Computed values

Task: estimate the HSE06 result for H interstitial near the o-HfO₂(100)/a-SiO₂ interface (1.8 Å into the amorphous SiO2 from interface 1, bonded to 1 O at charge +1, bonded to 1 Si at charge -1) (remark: one site in one model; a metastable level; the H stays a proton, with its electrons on the stack's own atoms; this method missed its lab check).
Answer: Fermi energy, from the orthorhombic HfO₂ VBM, at which charge states +1 and 0 are equally stable 5.12 eV, (+1/0) charge transition level relative to the o-HfO₂ CBM, measured downward 0.91 eV, +1/0 CTL referenced to the VBM of amorphous SiO₂ 5.65 eV, E_C − E_t (+1/0, a-SiO₂) 1.82 eV, Fermi energy, from the orthorhombic HfO₂ VBM, at which charge states 0 and -1 are equally stable 2.29 eV and (0/-1) charge transition level relative to the o-HfO₂ CBM, measured downward 3.74 eV

Task: estimate the r2SCAN+rVV10 result for the reaction Si-Si + HBr → Si-Br + H-Si of one molecule with one Si-Si bond in hydrogenated amorphous Si network (H₁₂Si₁₀₈) in which 10% of the atoms are H (at one 2.33 Å bond picked for a low transition state, with the attacked Si bonded to 4 Si, and the leaving Si to 4 Si at angles of 89°, 111° and 134° to the bond, with the molecule beside it, before it reacts) (remark: a learned potential made the glass).
Answer: distance between the attacked and leaving Si atoms 2.35 angstrom, distance between the attacked Si and the Br of the molecule 3.54 angstrom, Br(molecule)–H(transferred) distance 1.46 angstrom and distance between the leaving-group silicon and the transferring hydrogen 2.49 angstrom

Task: estimate the r²SCAN result for Be diffusing by the vacancy mechanism in vanadium mononitride (VN) (#187) (on N's site, paired with a vacancy of N) (remark: a structure wasn't relaxed in its final electronic state).
Answer: net Bader charge of the Be atom in the transition state 0.36 e, Be magnetic moment at the saddle point 0.01 μB, defect relaxation volume in the saddle-point configuration 8.7 Å3 and nearest beryllium-nitrogen distance at the transition state 1.62 angstrom

Q: What does BEEF-vdW on rescaled rev-vdW-DF2 geometries give for Rh substituting for one Si atom at a depth of 5.0 Å in Ni/Si-terminated NiSi(010) (axes b < a < c) (remark: the same calculation in rev-vdW-DF2 missed its lab check on pure metals)?
A: The E_sub (Rh replacing Si, solid Rh and Si as references) is 1.72 eV.

Task: estimate the PBEsol ΔSCF on r2SCAN geometries result for the Mg-Si pair (Mg_Si–Si_N) in β-trisilicon tetranitride (charge +3, on the N site with 3 Si at 1.73 to 1.74 Å, atom: Mg with 6 N at 2.24 to 2.82 Å and 2 Si at 2.89 Å, part of the defect) (remark: such values missed their lab check, which had only other elements; the frozen core may make Mg's shifts 10 to 20% too large).
Answer: Mg 2p binding energy minus that of magnesium substituting for silicon in charge state -2 6.85 eV

As measured, MgO (Fm-3m) has a defect level above the valence band of 0.69 eV (single crystal, for Li, acceptor, Li on Mg site, thermal activation energy, thermally stimulated depolarisation) and a defect level above the valence band of 0.6 eV (for Li, acceptor on Mg site, hole release energy).
Task: estimate the HSE06 result for Li incorporated on the Mg sublattice (Li_Mg) in magnesia (MgO) (#225) (net spin 1 μB at charge 0 and 0 μB at charge -1).
Answer: acceptor level (0/−1) above E_v 0.38 eV and acceptor level (0/−1) below E_c 6.16 eV

Task: estimate the rev-vdW-DF2//r2SCAN+rVV10 result for the etch step *GaF3 + *O + HF(g) + H2O(g) → *GaF3-F + *O-H + H2O(g) (HF splitting its H-F bond over GaF3 and O, with H2O as the proton's relay) on β-Ga₂O₃(010) fluorinated to 2.9 terminal F and 8.7 bridging F per nm² (1.37 nm² cell) (remark: not checked against measurements; the product is barely a minimum; the surface is metastable, as it has a lower form).
Answer: energy of the adsorbed products relative to the separated reactants -1.57 eV and E_des of the gaseous product 0.84 eV

Task: estimate the DD-PBE0 on HSE06 geometries result for the O-Te pair (O_As–Te_As) in cubic gallium(III) arsenide (charge +1, spin 1/2, about C1 symmetry, nucleus: As with 4 Ga at 2.42 to 2.46 Å, 2.46 Å from the atom with the most spin) (remark: this charge is never the stable one).
Answer: quadrupole coupling constant e²qQ/h of ⁷⁵As -18.9 MHz and spin density integrated over the atom's Voronoi cell 0.051 electrons

Q: What does RPBE//rev-vdW-DF2 give for dissociation of adsorbed SiH₄ into SiH₃* and H* on Si-terminated MoSi₂(112) (tetragonal phase) bearing 1.8 C₆H₆ per nm² (1.65 nm² cell)?
A: The E_a,app (from the gas-phase reactant) is 0.69 eV.

Task: estimate the RPBE//rev-vdW-DF2 result for c-[C(CH₃)CH(O)CHCHCH]* + O* → c-[C(CH₃)CH(O)CHCCH]* + OH* on Ir(100) (remark: the barrier may be too low, as DFT didn't follow the whole path).
Answer: activation barrier with respect to the separately adsorbed reactants 1.20 eV

Task: estimate the rev-vdW-DF2 result for the reaction N2* → 2 N* on Si-terminated NbSi2(10-12) precovered with 5.9 N per nm² (1.53 nm² cell) (remark: the surface itself rearranges; counts from the reactant's rearranged layer).
Answer: N–N distance at the transition state (breaking bond) 1.99 angstrom, magnitude of the imaginary vibrational wavenumber at the saddle point, slab kept rigid 350 cm-1, net Bader charge on the adsorbate in the activated complex -2.84 e and ΔE_ZPE‡ for the forward reaction -0.05 eV

Task: estimate the LAK on r2SCAN geometries result for a Zn atom (bonded to 4 O at 1.97 to 2.05 Å) in amorphous gallium-zinc oxide (1:1 Ga:Zn) (defect-free, quenched sample 6) (remark: such values missed their lab check; a learned potential made the glass).
Answer: ⁶⁷Zn C_Q -14.7 MHz